DFT results

According to rev-vdW-DF2, CH$_{3}$CH(CH$_{3}$)OH* → CH$_{3}$CH(CH$_{3}$)O* + H* on Ru(0001) with 1.9 nm⁻² of preadsorbed 1,3-cyclohexadiene (1.59 nm² cell, chd: 1,3-cyclohexadiene) (remark: this method missed its lab check on clean surfaces' barriers) has an activation barrier relative to the adsorbed reactant of 0.47 eV.
According to optB88-vdW//rev-vdW-DF2, the reaction CH3CH(CH3)OH* → CH3CH(CH3)O* + H* on Rh(111) precovered with 1.9 (EtCp) per nm² (1.57 nm² cell) (remark: the same calculation in rev-vdW-DF2 missed its lab check on clean surfaces' barriers) has an activation barrier relative to the adsorbed reactant of 0.67 eV.
According to rev-vdW-DF2, the reaction Al(hfac)(CH3)* → Al(CH3)* + hfac* on Al/Cu-terminated θ-CuAl2(101) (hfac: hexafluoroacetylacetonate) (remark: this method missed its lab check; the saddle has no imaginary mode on a rigid slab) has an activation barrier relative to the adsorbed reactant of 1.36 eV.
According to rev-vdW-DF2, MoO$_{2}$F$_{2}$(ads) → MoOF$_{2}$(ads) + O(ads) on Mo(110) at a NH precoverage of 10.7 nm⁻² (1.12 nm² cell) (remark: this method missed its lab check on clean surfaces' barriers; the layer rearranges into a higher form than its reference, and a lower one may exist; the barrier may be too high, as the path starts above the reactants' lowest state; the saddle has no imaginary mode on a rigid slab; the saddle is mainly another motion than the bond's breaking) has an activation barrier relative to the adsorbed reactant of 0.75 eV.
According to RPBE//rev-vdW-DF2, cyclo[CH(SiCl$_{3}$)CHCHCHCH](ads) → cyclo[CH(SiCl$_{2}$)CHCHCHCH](ads) + Cl(ads) on Mo/Si-terminated MoSi$_{2}$(110) (tetragonal phase) (remark: the barrier may be far too high, as the path may not begin at the reactant's lowest pose; DFT didn't follow the whole path; the saddle is mainly another motion than the bond's breaking) has an activation barrier relative to the adsorbed reactant of 1.09 eV and a transition-state energy relative to the gas-phase reactant of 0.79 eV.
According to r2SCAN+rVV10//rev-vdW-DF2, the splitting of surface-bound Al(C$_{2}$H$_{5}$)$_{2}$(acac) into Al(C$_{2}$H$_{5}$)$_{2}$ and acac adsorbates on the RuAl(110) surface terminated by aluminum and ruthenium (acac: acetylacetonate) (remark: the same calculation in rev-vdW-DF2 missed its lab check; the slab's lower magnetic state isn't used) has an activation barrier relative to the adsorbed reactant of 0.66 eV and a transition-state energy relative to the gas-phase reactant of -2.15 eV.
At the rev-vdW-DF2 level, the reaction Ir(hfac)(CO)* → Ir(hfac)* + CO* on Ir(100) (hfac: hexafluoroacetylacetonate) (remark: this method missed its lab check; a bond is so stretched that an adsorbate may be little more than its pieces; the barrier may be far too high, as the path may not begin at the reactant's lowest pose) shows an activation barrier relative to the adsorbed reactant of 0.42 eV.
According to r2SCAN+rVV10//rev-vdW-DF2, dissociation of adsorbed CH$_{2}$C(O)CHCCH into CH$_{2}$C(O)CHCC* and H* on Al-terminated NiAl(100) (remark: the same calculation in rev-vdW-DF2 missed its lab check) has an activation barrier relative to the adsorbed reactant of 1.32 eV.